Calculated properties

rhombohedral CaPdF6 in R-3m by DFT (r2SCAN) -> electron effective mass in the ab plane 2.9 mₑ, electron effective mass along the c axis 1.0 mₑ
rhombohedral NiRuF6 in R-3 by r2SCAN+U -> electron effective mass in the ab plane 14 mₑ, electron effective mass along the c axis 38 mₑ